* Pd2Si (palladium silicide) (P-62m), Re diffusion by exchange with a vacancy, replacing palladium, with a palladium-site vacancy as its partner: r2SCAN Bader atomic charge of rhenium in the transition-state configuration -0.31 e, Re magnetic moment at the saddle point 0.99 μB, relaxation volume ΔV_rel at the transition state -0.2 Å^3, minimum Re-Si distance at the transition state 2.36 angstrom, minimum Re-Pd distance at the transition state 2.81 angstrom
* TaN (tantalum nitride) (P-6m2), point defect Re(Ta): r2SCAN Bader charge on Re 0.95 e, Re site moment, m(Re) 0 μB, defect relaxation volume -2.3 Å^3, d_min(Re-N) 2.21 angstrom
* Re_Ta in a-TaC, mean value over the sites sampled: r2SCAN (remark: a learned potential made the glass) Bader charge of Re 0.57 e, V_Bader(Re) 16.3 Å^3, magnetic moment of the rhenium atom, m(Re) 0 μB, shortest interatomic distance from Re 2.08 angstrom
* Re_Ti in a-TiB2, mean value over the sites sampled: r2SCAN (remark: a learned potential made the glass) Bader charge of Re 0.16 e, V_Bader(Re) 15.9 Å^3, magnetic moment of the rhenium atom, m(Re) 0 μB, shortest interatomic distance from Re 2.21 angstrom